Calculations on the point defect S_Bi^0 in Bi2Ta3S6 (P6_3/mcm) (44-atom cell, from the pure elements) with r2SCAN yield a formation energy of 0.89 eV. Calculations on the point defect V_S^0 (site 2 of 5) in Zn5CdS5Se (Cm) (36-atom cell, from the pure elements) with PET-OMat-S+D3(BJ) (machine-learned potential) yield a formation energy of 3.63 eV. With PET-MAD-S 1.6 (machine-learned potential), we obtain for the point defect N_i^0 in ordered PdGa0.25Al0.75 (R3) (32-atom cell, from the pure elements) a formation energy of 1.87 eV. With PBEsol, we obtain for a neutral W vacancy (site 3 of 3) in Ta3W2Mo (Cmmm) (36-atom cell, from the pure elements) a formation energy of 3.36 eV. With PET-OMat-S (machine-learned potential), we obtain for the point defect Sn_Ti^0 in SnTi2Ba3O9 (Cmm2) (30-atom cell, from the pure elements) a formation energy of 4.68 eV. With MS2, we obtain for the point defect V_O^0 (site 2 of 4) in CSiO4 (P2_1) (24-atom cell, from the pure elements) (remark: doubtful: it includes the strain energy of another functional's geometry) a formation energy of 4.44 eV. Calculations on a neutral Sc vacancy in YScAsSe (R3m) (28-atom cell, from the pure elements) with PBEsol yield a formation energy of 3.21 eV. Calculations on the point defect V_Zr^0 (12-fold site) in Zr8N2O (C2/m) (33-atom cell, from the pure elements) with PBEsol yield a formation energy of 2.89 eV.